Simulation summary

When a Sc3AsS2(10-10) slab in No. 164 (slab thickness = 6.4 Å) is calculated with r2SCAN meta-GGA, the density of states within about 0.2 eV of the Fermi level is 0.432 states/eV per atom.

When the (11-20) surface of Sc2SbS in R3m (9.3 Å film) is calculated with HSEsol, the density of states within about 0.2 eV of the Fermi level is 0.184 states/eV per atom.

When an intermetallic Mn2FeAl3(110) slab in No. 123 (slab thickness = 8.0 Å) is calculated with GGA-PBEsol, the density of states within about 0.2 eV of the Fermi level is 0.852 states/eV per atom, the spin polarisation near the Fermi level is -42.35 % and the largest spin moment on one atom is 2.797 μB.

We ran vdW-DF-cx on a B2 PtAl(110) slab in No. 221 (slab thickness = 4.3 Å) and found that its density of states within about 0.2 eV of the Fermi level is 0.592 states/eV per atom.